Compound	Space group	Functional	E_f [eV per atom]
CoLa3Sn	P-1	DFT-r2SCAN	-0.42